Computed values

[HSE06 on r2SCAN geometries] amorphous In-Zn mixed oxide with a molar In-to-Zn ratio of 1:5, Zn atom (bonded to 4 O; 3.10 Å from the defect) at interstitial H (charge -1; as a hydroxyl; nearest metals Zn at 2.5 Å, Zn at 2.5 Å, Zn at 2.5 Å, Zn at 2.6 Å and Zn at 3.1 Å) (remark: such values missed their lab check; a learned potential made the glass; it may ionize in a larger cell; metals trap two of the electrons, and in HSE06 such forms are almost never as stable as charge +1): quadrupole coupling C_Q of ⁶⁷Zn = 15.3 MHz
[LAK on r2SCAN geometries] amorphous Ga-Zn oxide (Ga:Zn = 1:2), Zn atom (bonded to 4 O; 3.58 Å from the defect) at an O vacancy (charge +2; the missing O was bonded to 2 Ga and 1 Zn; nearest metals Zn at 2.8 Å, Ga at 2.9 Å, Ga at 3.0 Å, Zn at 3.0 Å and Ga at 3.3 Å) (remark: such values missed their lab check; a learned potential made the glass; includes a lasting rearrangement of the glass): quadrupole coupling C_Q of ⁶⁷Zn = 30.2 MHz
[r2SCAN] a-InGaZnO (In:Ga:Zn = 1:3:2), Zn atom (bonded to 4 O; 2.63 Å from the defect) at interstitial H (charge +1; as a hydroxyl; nearest metals Ga at 2.4 Å, Zn at 2.6 Å, In at 3.0 Å, Ga at 3.1 Å and Zn at 3.3 Å) (remark: such values missed their lab check; a learned potential made the glass): quadrupole coupling C_Q of ⁶⁷Zn = 14.5 MHz, field-gradient asymmetry η = 0.47
[r2SCAN] a-InGaZnO (In:Ga:Zn = 1:3:6), Zn atom (bonded to 4 O at 1.92 to 2.10 Å), non-defective cell, melt-quench realization 8 (remark: such values missed their lab check; a learned potential made the glass): quadrupole coupling C_Q of ⁶⁷Zn = 20.3 MHz, field-gradient asymmetry η = 0.87
[LAK on r2SCAN geometries] amorphous Ga-Zn mixed oxide with a molar Ga-to-Zn ratio of 2:1, Zn atom (bonded to 4 O; 3.41 Å from the defect) at an O vacancy with one H 3.0 Å away (charge -1; as H on metal; the missing O was bonded to 2 Ga and 2 Zn; the metals nearest to the vacant site are Ga at 1.1 Å, Ga at 1.7 Å, Zn at 2.5 Å, Ga at 3.2 Å and Zn at 3.4 Å) (remark: such values missed their lab check; a learned potential made the glass; metals trap two of the electrons; includes a lasting rearrangement of the glass): quadrupole coupling C_Q of ⁶⁷Zn = -30.2 MHz
[r2SCAN] a-InGaZnO (In:Ga:Zn = 3:1:1), Zn atom (bonded to 4 O; 3.91 Å from the defect) at an O vacancy (charge 0; the missing O was bonded to 3 In and 1 Zn; nearest metals In at 2.0 Å, In at 2.1 Å, Zn at 2.5 Å, In at 2.7 Å and Zn at 2.9 Å) (remark: such values missed their lab check; a learned potential made the glass; it may ionize in a larger cell): quadrupole coupling C_Q of ⁶⁷Zn = 15.3 MHz, field-gradient asymmetry η = 0.64
[HSE06 on r2SCAN geometries] a-InGaZnO (In:Ga:Zn = 1:1:2), Zn atom (bonded to 4 O at 1.90 to 2.10 Å), non-defective cell, melt-quench realization 7 (remark: such values missed their lab check; a learned potential made the glass): quadrupole coupling C_Q of ⁶⁷Zn = -21.3 MHz
[r2SCAN] amorphous In-Zn mixed oxide with a molar In-to-Zn ratio of 2:1, Zn atom (bonded to 4 O; 3.87 Å from the defect) at an O vacancy holding two H (charge 0; as two H on metals; the missing O was bonded to 4 In; nearest metals In at 2.1 Å, In at 2.3 Å, In at 2.4 Å, In at 2.8 Å and Zn at 3.7 Å) (remark: such values missed their lab check; a learned potential made the glass): quadrupole coupling C_Q of ⁶⁷Zn = 15.4 MHz, field-gradient asymmetry η = 0.63